Calculated properties

K2Na(NH2)3 [P42/m], (100) surface, ending in half a plane of K over Na
functional: DFT (r2SCAN)
unoccupied surface-state depth (Ec − Ess): 0.17 eV
tensile surface stress τ averaged over in-plane directions: 0.0 N/m

tetragonal Ba₃In₂O₅F₂(100) [I4/mmm], Ba₃In₂O₅F₂ termination above Ba₃In₂O₅F₂
functional: DFT (r2SCAN)
unoccupied surface-state depth (Ec − Ess): 1.03 eV
tensile surface stress τ averaged over in-plane directions: 1.2 N/m

beta-zinc diphosphide(001) [P2₁/c], P termination above P and ZnP
functional: DFT (r2SCAN)
unoccupied surface-state depth (Ec − Ess): 0.52 eV
tensile surface stress τ averaged over in-plane directions: -0.5 N/m

rhombohedral BaSeF₆(112̄0) [R3̄m], 2 F termination above BaSeF₂
functional: DFT (r2SCAN)
unoccupied surface-state depth (Ec − Ess): 0.19 eV
tensile surface stress τ averaged over in-plane directions: -0.2 N/m

CaSiP2 [I-42d], (001) surface, ending in half a plane of P over CaSi
functional: DFT (r2SCAN)
unoccupied surface-state depth (Ec − Ess): 0.44 eV
tensile surface stress τ averaged over in-plane directions: -0.1 N/m

monoclinic Bi₂Te₂O₇(010) [C2/m], Bi termination above 2 O
functional: DFT (r2SCAN)
unoccupied surface-state depth (Ec − Ess): 0.18 eV
tensile surface stress τ averaged over in-plane directions: 0.0 N/m

orthorhombic Ag₃TaTe₂Se₂(110) [Cmm2], half a plane of Ag termination above Te
functional: r2SCAN+rVV10
unoccupied surface-state depth (Ec − Ess): 0.18 eV
tensile surface stress τ averaged over in-plane directions: 0.1 N/m

monoclinic K₃BAs₂(110) [C2/c], As termination above K
functional: r2SCAN+rVV10
unoccupied surface-state depth (Ec − Ess): 0.13 eV
tensile surface stress τ averaged over in-plane directions: -0.1 N/m

trigonal intermetallic SrCa₂Bi₂(0001) [P3̄m1], Ca termination above Bi
functional: r2SCAN+rVV10
unoccupied surface-state depth (Ec − Ess): 0.17 eV
tensile surface stress τ averaged over in-plane directions: 0.6 N/m

CuGeO3 [P21/c], (100) surface, ending in half a plane of O over half a plane of Ge, half a plane of O and O
functional: DFT (r2SCAN)
unoccupied surface-state depth (Ec − Ess): 0.34 eV
tensile surface stress τ averaged over in-plane directions: 2.7 N/m

Ba6ZrO8 [Fm-3m], (110) surface, ending in half a plane of Ba over 2 O
functional: DFT (r2SCAN)
unoccupied surface-state depth (Ec − Ess): 0.91 eV
tensile surface stress τ averaged over in-plane directions: 0.1 N/m

orthorhombic yttrium copper oxide Y₂Cu₂O₅(010) [Pnma], Y termination above 2 O
functional: DFT (r2SCAN)
unoccupied surface-state depth (Ec − Ess): 0.54 eV
tensile surface stress τ averaged over in-plane directions: 2.7 N/m

orthorhombic cobalt tin oxide CoSn₂O₅(100) [Cmcm], half a plane of CoSn₂O₅ termination above CoSn₂O₅
functional: r2SCAN+U
unoccupied surface-state depth (Ec − Ess): 0.17 eV
tensile surface stress τ averaged over in-plane directions: 1.6 N/m

monoclinic copper magnesium oxide CuMg₅O₆(131) [C2/m], CuMg₅O₆ termination above CuMg₅O₆
functional: DFT (r2SCAN)
unoccupied surface-state depth (Ec − Ess): 0.31 eV
tensile surface stress τ averaged over in-plane directions: 4.8 N/m

monoclinic strontium niobium nitride Sr₂NbN₃(101̄) [C2/c], SrNb termination above N
functional: DFT (r2SCAN)
unoccupied surface-state depth (Ec − Ess): 1.68 eV
tensile surface stress τ averaged over in-plane directions: 0.6 N/m

triclinic ordered Hf₀.₈₇₅Zr₀.₁₂₅O₂(100) [P1̄], 2 O termination above 2 O and HfZrO₂
functional: DFT (r2SCAN)
unoccupied surface-state depth (Ec − Ess): 0.15 eV
tensile surface stress τ averaged over in-plane directions: -0.1 N/m

trigonal LaF₃ (lanthanum fluoride) [P3̄c1], (101̄0) face, F termination above LaF, F and F
functional: DFT (r2SCAN)
unoccupied surface-state depth (Ec − Ess): 0.36 eV
tensile surface stress τ averaged over in-plane directions: 1.1 N/m

monoclinic lithium barium niobium nitride Li₃Ba₂NbN₄(001) [C2/c], Li termination above BaN
functional: DFT (r2SCAN)
unoccupied surface-state depth (Ec − Ess): 0.82 eV
tensile surface stress τ averaged over in-plane directions: 0.1 N/m

orthorhombic scandium molybdenum oxide ScMoO₄(110) [Pbcn], O termination above Mo
functional: r2SCAN+U
unoccupied surface-state depth (Ec − Ess): 0.13 eV
tensile surface stress τ averaged over in-plane directions: -1.5 N/m

Th2N2Te [I4/mmm], (001) surface, ending in half a plane of Te over Th
functional: DFT (r2SCAN)
unoccupied surface-state depth (Ec − Ess): 0.32 eV
tensile surface stress τ averaged over in-plane directions: 0.3 N/m

tetragonal Ga₂GeTe(001) [I4̄2d], half a plane of Ga termination above GeTe
functional: r2SCAN+rVV10
unoccupied surface-state depth (Ec − Ess): 0.14 eV
tensile surface stress τ averaged over in-plane directions: 0.3 N/m

triclinic K₄SnO₄ (potassium orthostannate) [P1̄], (101) face, K termination above K and O
functional: DFT (r2SCAN)
unoccupied surface-state depth (Ec − Ess): 0.16 eV
tensile surface stress τ averaged over in-plane directions: 0.3 N/m

alpha-bismuth oxide(101̄), Bi (out of BiO) termination above O (out of BiO) and Bi
functional: DFT (r2SCAN)
unoccupied surface-state depth (Ec − Ess): 0.20 eV
tensile surface stress τ averaged over in-plane directions: 0.2 N/m

chalcopyrite cadmium silicon arsenide(001), half a plane of As termination above CdSi
functional: DFT (r2SCAN)
unoccupied surface-state depth (Ec − Ess): 0.12 eV
tensile surface stress τ averaged over in-plane directions: 1.2 N/m